Relaxed structures from a DFT study of the aqueous equilibrium [Sr(C2H4NO2)(H2O)7]⁺ ⇌ [Sr(C2H4NO2)(OH)(H2O)6] + H⁺; ligand, in any protonation state: glycinate

They can include metastable forms and fragments. Learned potentials proposed many of the starting structures.

A dissolved species (2 C, 17 H, 1 N, 9 O and 1 Sr atoms, singlet), relaxed in B3LYP-D4 in a continuum of water:
30
pbc="F F F"
Sr -0.574 0.627 0.557
N 2.083 -2.448 -0.867
C 1.585 -2.142 -2.21
C 0.847 -0.805 -2.271
O 0.028 -0.627 -3.212
O 1.087 0.055 -1.372
H 2.476 -3.391 -0.853
H 2.846 -1.816 -0.614
H 0.886 -2.931 -2.524
H 2.385 -2.101 -2.975
O -0.047 -1.885 0.724
O 2.066 0.569 1.12
O -2.427 1.996 1.703
O -1.865 0.695 -1.713
O -0.547 1.136 3.212
O 0.174 3.028 -0.109
O -3.025 -0.438 1.184
H -0.157 -2.498 1.465
H 0.779 -2.184 0.217
H 2.187 0.32 0.18
H 2.565 1.391 1.235
H -2.884 2.833 1.555
H -2.735 0.282 -1.819
H -1.284 0.277 -2.398
H -1.327 1.674 2.864
H 0.097 1.777 3.547
H -0.043 3.807 0.425
H 1.032 3.229 -0.513
H -3.065 0.531 1.472
H -3.141 -0.96 1.991

A dissolved species (2 C, 15 H, 1 N, 8 O and 1 Sr atoms, singlet), relaxed in B3LYP-D4 in a continuum of water:
27
pbc="F F F"
Sr -0.628 0.28 -0.605
N 1.676 -0.574 2.495
C 2.865 -0.9 1.705
C 2.587 -1.137 0.216
O 3.577 -1.41 -0.504
O 1.391 -1.057 -0.203
H 1.023 -1.361 2.495
H 0.886 0.76 1.895
H 3.578 -0.062 1.772
H 3.397 -1.795 2.075
O -0.686 2.767 -1.652
O 0.402 1.502 1.384
O -3.042 1.047 -0.116
O -1.633 -1.509 0.987
O -0.073 0.725 -3.082
O -1.572 -1.301 -2.568
H 1.945 -0.428 3.47
H -1.512 3.197 -1.917
H -0.423 2.16 -2.418
H -0.085 2.018 2.043
H -3.751 0.528 0.294
H -3.48 1.819 -0.507
H -2.575 -1.739 1.01
H -1.166 -2.341 1.163
H 0.797 0.618 -3.492
H -2.475 -1.216 -2.907
H -1.025 -0.589 -3.036

A dissolved species (2 C, 13 H, 1 N, 7 O and 1 Sr atoms, singlet), relaxed in B3LYP-D4 in a continuum of water:
24
pbc="F F F"
Sr -0.277 0.172 0.516
N 1.044 0.188 -1.833
C 2.032 -0.896 -1.867
C 2.632 -1.222 -0.491
O 1.997 -0.836 0.542
O 3.695 -1.885 -0.468
H 0.467 0.158 -2.676
H 1.52 1.093 -1.856
H 1.531 -1.819 -2.205
H 2.861 -0.71 -2.571
O -1.62 -1.914 -0.469
O -1.327 -1.595 2.069
O -1.111 0.804 2.984
O 0.757 2.517 0.755
O -2.243 1.428 -0.562
H -1.673 -2.018 0.538
H -2.534 -1.859 -0.786
H -0.855 -2.292 2.547
H -1.331 -0.178 2.871
H -1.951 1.256 3.154
H 1.307 2.963 0.092
H 0.455 3.219 1.352
H -3.027 1.038 -0.978
H -2.351 2.387 -0.657

A dissolved species (2 C, 13 H, 1 N, 7 O and 1 Sr atoms, singlet), relaxed in B3LYP-D4 in a continuum of water:
24
pbc="F F F"
Sr -0.686 -1.334 -0.186
N 0.444 2.559 0.941
C 1.815 2.05 1.051
C 1.87 0.523 1.068
O 0.826 -0.11 1.408
O 2.953 -0.029 0.731
H -0.085 2.341 1.788
H 0.46 3.577 0.864
H 2.401 2.404 0.191
H 2.339 2.4 1.962
O -1.415 -1.707 -2.622
O -1.362 -3.448 0.544
O -2.774 -0.298 0.939
O -0.624 1.104 -1.092
O 1.765 -1.964 -0.83
H 2.13 -1.99 -1.727
H -1.253 -1.108 -3.367
H -1.336 1.566 -1.557
H -1.72 -4.278 0.88
H -3.299 -0.722 1.636
H -0.293 1.739 -0.374
H -1.639 -2.561 -3.023
H 2.362 -1.37 -0.311
H -2.879 0.655 1.085

A dissolved species with 12 outer waters (2 C, 41 H, 1 N, 21 O and 1 Sr atoms, singlet), relaxed in B3LYP-D4 in a continuum of water:
66
pbc="F F F"
Sr 0.277 0.275 0.333
N 1.543 -3.705 -0.741
C 0.489 -3.491 -1.732
C 0.328 -2.032 -2.141
O -0.601 -1.751 -2.948
O 1.11 -1.163 -1.648
H 1.548 -4.685 -0.454
H 2.461 -3.523 -1.152
H -0.475 -3.814 -1.31
H 0.632 -4.073 -2.661
O 1.205 -1.986 1.349
O 2.843 0.965 0.455
O -2.021 0.673 1.414
O -1.294 0.66 -1.759
O 0.9 0.661 2.93
O 0.353 2.945 0.453
O -1.828 -1.81 0.539
H 2.075 -1.799 1.76
H 1.367 -2.651 0.603
H 3.324 1.168 -0.391
H 2.931 1.766 1.007
H -2.824 0.801 0.885
H -2.257 0.695 -1.544
H -1.168 -0.144 -2.317
H 0.107 0.393 3.453
H 1.616 0.053 3.182
H -0.46 3.192 0.967
H 1.087 3.159 1.07
H -2.038 -0.926 0.961
H -1.6 -2.38 1.302
O -1.547 -0.187 3.817
H -1.905 0.167 2.939
H -2.1 0.185 4.519
O 4.049 1.499 -1.913
H 3.297 1.302 -2.536
H 4.226 2.446 -2.015
O 0.589 4.562 -1.74
H 1.527 4.789 -1.828
H 0.535 4.011 -0.919
O -4.067 -2.108 -0.896
H -3.266 -2.118 -0.304
H -4.774 -2.541 -0.394
O -0.798 -2.806 3.029
H -1.102 -1.962 3.425
H 0.005 -2.552 2.513
O -3.944 0.643 -1.017
H -4.133 -0.327 -1.01
H -4.584 1.027 -1.634
O 1.964 0.755 -3.451
H 1.245 1.431 -3.509
H 1.604 0.07 -2.84
O -1.872 3.233 1.98
H -1.609 3.358 2.904
H -1.952 2.232 1.855
O -0.165 2.526 -3.471
H 0.109 3.288 -2.909
H -0.666 1.936 -2.861
O 2.325 2.962 2.389
H 2.626 3.601 3.052
H 1.814 2.271 2.867
O -2.887 -3.282 -3.178
H -3.385 -2.936 -2.407
H -2.031 -2.795 -3.132
O 3.438 -0.811 2.488
H 3.464 -0.2 1.717
H 4.342 -1.139 2.604
